Simulation summary

tin sesquiselenide(010) surface [Pnma], 8.0 Å film
functional: DFT (PBEsol)
remark: doubtful: the cells may differ in a second way, such as a distortion that only some of them made, so their differences needn't come from the stated change
ionization energy: 5.43 eV